LaTh₃C₂N₂ in R3̄m, No. 166 / r2SCAN / formation energy per atom -1.1 eV per atom
CsSrAsSe4 in P212121 / r²SCAN+rVV10 / formation energy per atom -1.1 eV per atom
Li₂LuYFe₂H₁₂ in P4̄m2, No. 115 / r2SCAN / formation energy per atom -0.4 eV per atom
SrCr₂O₄ in Pnma, No. 62 / r2SCAN / formation energy per atom -2.6 eV per atom
Sc₂Pd₄SnGe in P4/mmm, No. 123 / PBEsol / formation energy per atom -0.9 eV per atom
BeSnP2 in I-42d / HSE06 / formation energy per atom -0.3 eV per atom
HfTaCP in P6₃mc, No. 186 / r2SCAN / formation energy per atom -1.1 eV per atom
Ba2CuO4 in I4/mmm / r2SCAN / formation energy per atom -1.9 eV per atom
InGeSiP in Pmc21 / r²SCAN+rVV10 / formation energy per atom -0.2 eV per atom
RuSb₂S in P2₁/c, No. 14 / r2SCAN / formation energy per atom -0.3 eV per atom
ruthenium diarsenide in Cmce, No. 64 / rev-vdW-DF2 / formation energy per atom -0.1 eV per atom
Ge₂Si₃As in R3̄m, No. 166 / r²SCAN+D4 / formation energy per atom 0.0 eV per atom